We ran DFT-LDA on the orthorhombic SnLi$_{2}$K$_{2}$Te$_{4}$ (110) surface (Fmm2) (17.3 Å film) and found that its ionization potential is 5.50 eV.
We ran r²SCAN+SOC on the (11-20) surface of LaAuZnAs2 (P3m1) (4.3 Å film) and found that its ionization potential is 4.18 eV.
We ran vdW-DF-C09 on the scheelite strontium tungsten oxide (101) surface (4.9 Å film) and found that its ionization potential is 6.69 eV.
We ran DFT (PBEsol) on the (001) surface of Al2GeO5 (Cmcm) (14.2 Å film) and found that its ionization potential is 8.02 eV.
We ran r2SCAN meta-GGA on a (010) surface slab of BiSb$_{3}$Te$_{6}$ (about 8 Å thick (on the ordered crystal's own axes), with Se for the outermost Te) and found that its ionization potential is 5.03 eV.
We ran r²SCAN+D3(BJ)-ATM on the rhombohedral ScRbTe$_{2}$ (11$\bar{2}$0) surface (R$\bar{3}$m) (4.3 Å film) and found that its ionization potential is 5.00 eV.
When the trigonal Al$_{2}$B$_{2}$P$_{3}$As (11$\bar{2}$0) surface (P3m1) (5.3 Å film) is calculated with PBEsol+D3, the ionization potential is 4.89 eV.
When the (11-20) surface of InGa3PAs3 (R3m) (6.1 Å film) is calculated with SOGGA, the ionization potential is 5.05 eV.
We ran HSE06 hybrid DFT on the tetragonal Y$_{3}$PSb$_{2}$ (100) surface (I4/mmm) (4.2 Å film) and found that its ionization potential is 4.41 eV.
We ran WC on the orthorhombic Ga$_{4}$InP$_{4}$Sb (100) surface (Imm2) (6.0 Å film) and found that its ionization potential is 5.22 eV.
We ran HSE06 hybrid DFT on the rhombohedral BiAlS$_{2}$ (11$\bar{2}$0) surface (R$\bar{3}$m) (5.2 Å film) and found that its ionization potential is 5.08 eV.
When the tetragonal In$_{2}$BaTe$_{4}$ (100) surface (P4/nbm) (12.7 Å film) is calculated with r²SCAN+D3(BJ)-ATM, the ionization potential is 5.67 eV.
We ran MS2 on the (10-10) surface of Li2TlAsI6 (R-3) (8.3 Å film) and found that its ionization potential is 6.23 eV.
When a sheet of MoSeTe (Pnnm) (3 layers) is calculated with r2SCAN meta-GGA, the ionization potential is 5.05 eV.
When the hexagonal gadox (11$\bar{2}$0) surface (7.6 Å film) is calculated with r2SCAN meta-GGA, the ionization potential is 4.57 eV.
We ran HSE06 hybrid DFT on the tetragonal Rb$_{2}$PBr$_{5}$ (100) surface (I4mm) (19.3 Å film) and found that its ionization potential is 6.20 eV.
We ran HSEsol on the tetragonal Ti$_{2}$TaO$_{6}$ (001) surface (P4$_{2}$/mnm) (4.5 Å film) (remark: doubtful: this k-mesh is coarse for a metal) and found that its ionization potential is 4.91 eV.
We ran r2SCAN meta-GGA on a (010) surface slab of ZnCd$_{4}$S$_{5}$ (about 10 Å thick ({110} on the underlying cubic axes), with Te for the outermost S) and found that its ionization potential is 4.96 eV.
When the monoclinic SnSrS$_{2}$ (010) surface (P2$_{1}$/m) (10.4 Å film) is calculated with r2SCAN meta-GGA, the ionization potential is 3.84 eV.
We ran r2SCAN meta-GGA on the (110) surface of Cs3H2F (I4/mmm) (6.1 Å film) and found that its ionization potential is 3.15 eV.
We ran optB86b-vdW on a (11-20) film of CdInPSe (about 8 Å thick (on the ordered crystal's own axes), with As for the outermost P) and found that its ionization potential is 5.45 eV.
When the (11-20) surface of KClF2 (R-3m) (10.8 Å film) is calculated with HSEsol, the ionization potential is 7.42 eV.
We ran DFT (PBEsol) on the tetragonal AgLaF$_{4}$ (101) surface (P4/mmm) (9.9 Å film) and found that its ionization potential is 5.97 eV.
When the (10-10) surface of CsVI3 (P63/mmc) (13.8 Å film) is calculated with DFT (PBEsol) (remark: not the ground state), the ionization potential is 2.96 eV.